DFT results

r2SCAN meta-GGA predicts that C(i) diffusion in AlTi (P4/mmm) (remark: not checked against measurements; run without spin, though r2SCAN would give the crystal moments; reaching this path from the most stable site may cost more) has an E_m in the (001) plane (w/o ZPE) of 2.53 eV and a ZPE-corrected diffusion barrier in the (001) plane of 2.49 eV.
ωB97M-V//ωB97X-D3(BJ) predicts that the gas-phase ion-pair formation e⁻ + InCl3(OH2) → InCl3⁻ + H2O⁺ + e⁻ (remark: not checked against measurements) has a thermodynamic threshold energy at 0 K of 10.86 eV.
r2SCAN meta-GGA gives an O atom (bonded to 1 In and 2 Ga; 3.32 Å from the defect) at an O vacancy (charge +2; the missing O was bonded to 4 In; nearest metals In at 2.0 Å, In at 2.2 Å, In at 2.5 Å, Ga at 3.2 Å and In at 3.5 Å) in amorphous In-Ga oxide (In:Ga = 1:2) (remark: not checked against measurements; a learned potential made the glass; includes a lasting rearrangement of the glass; without the cell's charged background, about 0.2 eV higher per unit of positive charge; with the core hole its sign may differ) an O 1s binding energy shift in the initial-state approximation, relative to the O mean in the pristine film of 0.23 eV and an initial-state O 1s core-level binding energy shift relative to the same atom in the defect-free structure of 0.07 eV.
scalar-relativistic r2SCAN gives an isolated neutral Rb–Cs atom pair (most stable electronic state found, plus sign indicates excess positive charge on the Cs side) a dipole moment μ at an interatomic distance of 1.4 Å of -0.11 D, a dipole moment μ at an interatomic distance of 1.5 Å of -0.95 D, a dipole moment μ at an interatomic distance of 1.6 Å of -1.15 D, a dipole moment μ at an interatomic distance of 1.8 Å of -0.19 D, a dipole moment μ at an interatomic distance of 2 Å of 0.37 D and a dipole moment μ at an interatomic distance of 2.2 Å of 0.74 D.
binary-encounter-Bethe (BEB) theory on Hartree-Fock orbitals with an ωB97M-V threshold gives gaseous Mo(CO)5 (name: pentacarbonylmolybdenum) (remark: not checked against measurements; its ionization threshold is unsure; Hartree-Fock's electronic state may differ from DFT's) a k_iz (Maxwellian, T_e = 2 eV) of 9.5e-16 m³/s, a k_iz (Maxwellian, T_e = 3 eV) of 5.2e-15 m³/s, a k_iz (Maxwellian, T_e = 5 eV) of 2.6e-14 m³/s and a k_iz (Maxwellian, T_e = 10 eV) of 1.2e-13 m³/s.
a collision-limit estimate on PBE0-D3(BJ) predicts that the gas-phase reaction SiF3Cl → SiF2Cl + F (remark: not checked against measurements) has a log10 k_∞ (s⁻¹), upper bound, 200 °C of -52.8, a log10 k_∞ (s⁻¹), upper bound, 300 °C of -40.4 and a log10 k_∞ (s⁻¹), upper bound, 400 °C of -31.7.
ωB97M-V//ωB97X-D3(BJ) predicts that gaseous PH⁺ (cation of: phosphorus monohydride) has a spin multiplicity of the ground state of 2.
PBEsol on rescaled r2SCAN geometries gives a free-standing (100) nanofilm (thickness 0.63 nm) of Mo (Im-3m) (slab of 4 atomic layers, ordered N adlayer (10.1 atoms/nm²) on the top surface, 300 K, transport along [011]) (remark: not checked against measurements; functionals differ widely on its moments) a G_ball/W (ΔE_F = -0.2 eV) of 8.43 G₀/nm, a G_ball/W (ΔE_F = -0.1 eV) of 9.50 G₀/nm, a G_ball/W (ΔE_F = +0.1 eV) of 10.8 G₀/nm and a G_ball/W (ΔE_F = +0.2 eV) of 10.7 G₀/nm.
rev-vdW-DF2 predicts that the reaction AlH2(EtCp)* → AlH(EtCp)* + H* on Al/Ni-terminated NiAl(110) (remark: this method puts whole depositions too far uphill) has a reaction energy at infinite separation of the adsorbed species of -0.13 eV.
r2SCAN+rVV10 predicts that an isolated Si atom on a freestanding graphene monolayer with a single C vacancy defect (at its landing site) has an absolute height relative to the sheet midplane of 0.90 Å, a Si Bader charge of 2.33 e, a magnetic moment in the PAW sphere of Si of 0.00 μB, a nearest-neighbor distance from guest Si to sheet C of 1.74 Å, a displacement of the most displaced sheet atom of 0.78 Å and a total magnetic moment of 0.00 μB.
harmonic transition-state theory on optB88-vdW//rev-vdW-DF2 gives the reaction Ta((CH3)3CN)(N(CH3)2)2(NH2)* + H* → Ta((CH3)3CN)(N(CH3)2)(NH2)* + HN(CH3)2* on N-terminated ε-TaN(10-11) (remark: the same calculation in rev-vdW-DF2 missed its lab check on barriers; a lower minimum lies just before the saddle) a lg(k_f/s⁻¹) at 200 °C, site-normalised, unit coverages of -1.0, a lg(k_f/s⁻¹) at 300 °C, site-normalised, unit coverages of 1.9 and a lg(k_f/s⁻¹) at 400 °C, site-normalised, unit coverages of 3.8.
r2SCAN with a full core hole predicts that an O atom (neighbours Zn at 1.93 Å (which has 4 O), In at 2.08 Å (5 O), In at 2.19 Å (6 O)) in amorphous indium gallium zinc oxide with an atomic ratio of In:Ga:Zn = 5:1:6 (undefected host, quenched structure no. 3, broadening width 1 eV, energies corrected to reproduce the experimental peak in ZnO) (remark: not checked against measurements; a learned potential made the glass) has a maximum cross-section σ_max of the 1st of 4 O K-edge absorption peaks of 0.68 Mb, an O K-edge XAS peak cross-section (peak 2 of 4) of 0.62 Mb, a maximum cross-section of the 3rd of 4 peaks in the O K-edge absorption spectrum of 0.80 Mb and an O K-edge XAS peak cross-section (peak 4 of 4) of 0.46 Mb.
r2SCAN meta-GGA gives an In atom (bonded to 6 O at 2.11 to 2.35 Å) in InGaZnO4 quenched into the amorphous state at 270 K ps⁻¹ (sample 7, generated by quenching, no defect introduced) (remark: such values missed their lab check, which had only other elements; a learned potential made the glass) a ¹¹⁵In nuclear quadrupole coupling constant (C_Q) of -181 MHz and a quadrupolar asymmetry parameter η_Q of 0.09.
a collision-limit estimate on PBE0-D3(BJ) gives the gas-phase reaction AlMe3(OH2) → AlMe3 + H2O (remark: not checked against measurements) a log10 k_∞ (s⁻¹), upper bound, 200 °C of 9.7, a log10 k_∞ (s⁻¹), upper bound, 300 °C of 10.9 and a log10 k_∞ (s⁻¹), upper bound, 400 °C of 11.6.
RPBE//rev-vdW-DF2 predicts that HCN* → CH* + N* over Ru(0001) with a CH precoverage of 9.8 per nm² (1.02 nm² surface supercell) (remark: any barrier to entering the layer is left out) has a TS energy vs. gas-phase reactant of 0.34 eV.
RPBE//rev-vdW-DF2 predicts that the CH2CHCHO + O → CH2CHCO + OH reaction with all species adsorbed on Rh(111) (remark: not checked against measurements) has a reaction energy at infinite separation of the adsorbed species of 0.03 eV.
RPBE gives migration of the Al self-interstitial along the Σ5 (310)[001] STGB in CsCl-type RhAl (remark: not checked against measurements) a migration energy barrier in the [001] direction of 1.15 eV.
PBE0-D3(BJ)/SMD//B3LYP-D4 predicts that the aqueous cleavage of the Ti-O bond of Ti(OH)3-OTi(OH)3 (a cluster model of TiO2) by water (helped by NH3) (3 further explicit waters, etchant at 1 mol/L, hydrolysis) (remark: this method missed its lab check; includes the metal's uptake of water; the metal may hold too few waters; forms with a further bridge, which can be much lower, were left out) has a complexation free energy at 25 °C (reactant complex minus separated reactants) of -17.1 kJ mol⁻¹, a relative Gibbs free energy of the Ti–O cleavage TS at 25 °C (separated reactants = 0) of 27.9 kJ mol⁻¹ and a relative free energy of the product complex (PC) at 25 °C, with the sum of the isolated reactants set to zero of 4.1 kJ mol⁻¹.
CCSD(T)//PBE0-D3(BJ) gives the gas-phase reaction SiH4 + NH3 → SiH3(NH2) + H2 (remark: not checked against measurements; the barrier from the reactants' complex may be much higher) a one-step activation enthalpy at 298 K relative to the separated reactants of 181.3 kJ mol⁻¹.
HSE06 hybrid DFT gives tetragonal (P42/nmc) ZrO2 with Ag on 6.25% of the cation sites and compensating vacancies on 4.69% of the O sites (stress-free, one quasi-random Zr30Ag2O61 cell) (remark: the same calculation in r2SCAN+rVV10 missed its lab check; the tetragonal cell is distorted, and is tetragonal only on average; functionals disagree widely) a mean static dielectric constant at fixed strain of 29.5, a smallest principal component of the clamped static dielectric tensor of 25.8, an intermediate principal static dielectric constant (strain-clamped) of 29.9 and an ε_max^S (static, largest principal value) of 32.9.
GGA-PBEsol gives Mn-substituted polar orthorhombic HfO2 with Mn on 6.25% of cation sites and 3.12% of the O sites vacant to compensate it (σ = 0, one Hf30Mn2O62 SQS supercell, coherent polarization reversal with polar/spacer layer exchange) (remark: not checked against measurements) an energy barrier for polarization reversal of 70.0 meV per formula unit, an energy of the polarization-reversed state with respect to the starting state, for a fixed dopant arrangement of 38.6 meV per formula unit and a ½ΔP on switching, c-axis component of 49.0 μC/cm2.
r2SCAN-D4/SMD//B3LYP-D4 with no outer waters gives the reaction [Ga(H2O)6]³⁺ + NO2⁻ ⇌ [Ga(NO2)(H2O)5]²⁺ + H2O in aqueous solution (ligand, in any protonation state: nitrite) (remark: the same calculation in ωB97M-V/SMD missed its lab check; the method's mean absolute error on like measurements is 8.8 log units) a log10 K_assoc at T = 25 °C of 7.9.
r2SCAN meta-GGA gives the Σ21[11-2](4-21) symmetrical tilt grain boundary in face-centered cubic aluminum (remark: not checked against measurements) a work of separation relative to the crystal's relaxed free surfaces of 1.64 J m⁻² and a bulk W_sep on the GB planes of 2.25 J m⁻².
rev-vdW-DF2 gives CH2CHCHCO on the (211) surface of iridium a change in zero-point vibrational energy (ZPVE) upon adsorption of 0.03 eV, a net adsorbate charge (Bader partitioning of the electron density) of -0.23 e, a ΔWF on adsorption, 1.09 nm² per adsorbate of -0.15 eV and a highest harmonic vibrational frequency of the adsorbate of 3039 1/cm.
rev-vdW-DF2 gives an ordered monolayer of the carboxylic acid C12H24O2 (R-COOH → RCOO* + H*, R = undecyl, H* on a surface anion) on bare (0001)-oriented α-Al2O3 substrate (remark: not checked against measurements; a small difference, which magnifies errors) a ΔE_rxn per additional molecule for a coverage change from 2.56 to 3.41 nm⁻² (exothermic if negative) of -3.8 eV and a ΔE_rxn per additional molecule for a coverage change from 3.41 to 5.11 nm⁻² (exothermic if negative) of -2.7 eV.
r2SCAN+rVV10 predicts that AsH3 on the 0.5 ML threefold-O (2×1) precovered W(110) surface (adsorbed without dissociation, 0.88/nm²) (remark: not checked against measurements; at best metastable, as a reacted form is lower in r2SCAN+rVV10) has a binding energy to the surface (negative if bound) of -0.92 eV.
r2SCAN-D4//ωB97X-D3(BJ) predicts that the gas-phase dissociative ionization e⁻ + Y(iPr-fmd) → Y + iPr-fmd⁺ (rearranged) + 2 e⁻ (iPr-fmd: N,N'-diisopropylformamidinato) (remark: not checked against measurements; an atom's spin-orbit lowering may be too small) has a thermodynamic threshold energy at 0 K of 10.12 eV.
r2SCAN-D4//ωB97X-D3(BJ) gives the gas-phase dissociative ionization e⁻ + Hf(OtBu)2 → Hf(OtBu) + OtBu⁺ (rearranged) + 2 e⁻ (remark: not checked against measurements) a thermodynamic threshold energy at 0 K of 10.93 eV.
PBEsol ΔSCF on r2SCAN+rVV10 geometries gives a surface Zr atom (bonded to 6 O, and to N of the adsorbate; 1.5 Å below the adsorbate-free surface's top heavy atom; one of 2 alike) beside the adsorbed product of the step O-H* + Hf(NMe2)4 → O-Hf(NMe2)3* + HNMe2 on hydroxylated monoclinic ZrO2 (-111) facet with 4.5 μ-OH groups per nm² (0.75 nm⁻² coverage) (remark: its lab check passed, but had no case like this; its calibration, in a metal, may not carry over; the product may have lower forms; less sure for a transition metal in a compound) a binding energy E_b of the zirconium 3d5/2 level with respect to the vacuum level of the surface without adsorbates (calibrated to one measured line) of 185.71 eV.
r2SCAN meta-GGA predicts that fcc Cu(100) with 3.9 nm⁻² of Cl, randomly deposited and then annealed (2-sample average, 102 Å² lateral cell) (remark: not checked against measurements; the samples are probably one ordered structure) has a k∥-conserving fraction of electron reflection of 0.46 and a fraction of electrons reflected into a different band of 0.00.
RPBE//r2SCAN+rVV10 gives the etch step Cl2(g) → Cl (held as an anion, near the surface but with no covalent bond to it) + Cl (on the site's own Si and its neighbour Si), with the surface's Si-Si (the named bond) parted (the first reaction of Cl2 near the Si-Si dimer bond of (*Ge)2(*SiCl)SiCl; Ge in place of two of the site's Si neighbours) on dimer-reconstructed Si(100)-(2×1) surface with each dimer atom capped by one Cl (surface unit cell of 1.18 nm²) (remark: not checked against measurements) an adsorption energy before reaction (negative if bound) of 0.11 eV and a ΔE from the separated reactants to the product of 0.83 eV.
PBE0-D3(BJ)/SMD//B3LYP-D4 gives the aqueous cleavage of the Si-O bond of Si(OSiH3)3-OH (a cluster model of SiO2) by HF with HCl (3 further explicit waters, etchant at 1 mol/L, its parts already together, associative path) (remark: this method missed its lab check) a relative free energy ΔG of the Si–O bond-breaking transition state TS5 at 25 °C (separated reactants taken as zero) of 45.5 kJ mol⁻¹ and a relative free energy of the product complex (PC) at 25 °C, with the sum of the isolated reactants set to zero of 7.4 kJ mol⁻¹.